1. wurtzite AlN (P63mc), Ti on Al's site next to Zn on Al's site, charge 0, atom: Ti with 4 N at 1.87 to 1.94 Å, part of the defect: PBEsol ΔSCF on r²SCAN geometries (remark: such values missed their lab check, which had only other elements) Ti 2p core-level binding energy shift relative to substitutional Ti on the Al site in charge state +1 -0.67 eV